DFT results

When CuC2N2S2 in P-1 is calculated with PBE+D3(BJ), the electronic DOS in a window of about ±0.4 eV centered on the Fermi energy is 0.276 states/eV per atom.
We ran r2SCAN on substitutional La on the Lu site (13-fold site) in Lu8Te in P-62m (1 of 24 replaced) and found that its electronic DOS in a window of about ±0.4 eV centered on the Fermi energy is 0.937 states/eV per atom.
We ran LAK on a neutral Ta vacancy defect (site 2 of 2) in Ta3NbC4 in I4/mmm (calculated in a cell of 32 atoms) and found that its electronic DOS in a window of about ±0.4 eV centered on the Fermi energy is 0.289 states/eV per atom.
We ran WC on a neutral C vacancy (4-fold site) in InAl3C3 in P-6m2 (28-atom cell) and found that its electronic DOS in a window of about ±0.4 eV centered on the Fermi energy is 0.192 states/eV per atom.
We ran PBEsol on Hf2Ge in I4/mcm and found that its electronic DOS in a window of about ±0.4 eV centered on the Fermi energy is 0.406 states/eV per atom.
When substitutional Al on the Si site (site 2 of 6) in SnGeSi3 in R3m (1 of 18 replaced) is calculated with rev-vdW-DF2 (remark: doubtful), the electronic DOS in a window of about ±0.4 eV centered on the Fermi energy is 0.104 states/eV per atom.
When W2Ta2S3TeSe4 in P3m1 is calculated with rVV10, the electronic DOS in a window of about ±0.4 eV centered on the Fermi energy is 0.428 states/eV per atom and the alloy formation enthalpy from the P3m1 parent compounds W2Ta2S3Se5 and W2Ta2S3Te5 is 9.801 meV atom⁻¹.
We ran LDA on substitutional As on the Se site (site 3 of 4) in a sheet of Ta3CrSe8 (1 of 24 replaced) and found that its electronic DOS in a window of about ±0.4 eV centered on the Fermi energy is 0.361 states/eV per atom, its spin polarisation of the electronic states near the Fermi level is -11.65 % and its largest atomic spin magnetic moment is 1.571 μB.
We ran PBE on Pd4GeSi3 in Pm (remark: doubtful: the average over energy may be far from the value at the Fermi level itself, and can even change the other way) and found that its electronic DOS in a window of about ±0.4 eV centered on the Fermi energy is 0.279 states/eV per atom.
When Bi substituting for Si (site 2 of 2) in Pd2Si in P31m (1 in 9) is calculated with r²SCAN+rVV10, the electronic DOS in a window of about ±0.4 eV centered on the Fermi energy is 0.182 states/eV per atom.
When SnPbGe2Si2 in P1 is calculated with vdW-DF-C09, the electronic DOS in a window of about ±0.4 eV centered on the Fermi energy is 0.217 states/eV per atom and the alloy formation enthalpy from the Ima2 parent compounds SnGeSi and PbGeSi is 15.62 meV atom⁻¹.
When substitutional C on the N site in HfWN2 in P-6m2 (1 of 18 replaced) is calculated with PBEsol, the electronic DOS in a window of about ±0.4 eV centered on the Fermi energy is 0.341 states/eV per atom.
When substitutional Ga on the Al site in RhAl3 in Pm-3m (1 of 24 replaced) is calculated with PBE, the electronic DOS in a window of about ±0.4 eV centered on the Fermi energy is 0.316 states/eV per atom.
When Ga substituting for Ge (4-fold site) in LaIrGe3 in I4mm (6.67% Ga) is calculated with PBE, the electronic DOS in a window of about ±0.4 eV centered on the Fermi energy is 0.326 states/eV per atom.
We ran r2SCAN on a neutral Ge-on-Sn antisite in SnSi2Ge3 in P3m1 (calculated in a cell of 24 atoms) and found that its electronic DOS in a window of about ±0.4 eV centered on the Fermi energy is 0.041 states/eV per atom.
When HfMoN2 in P-6m2 is calculated with LDA, the electronic DOS in a window of about ±0.4 eV centered on the Fermi energy is 0.303 states/eV per atom.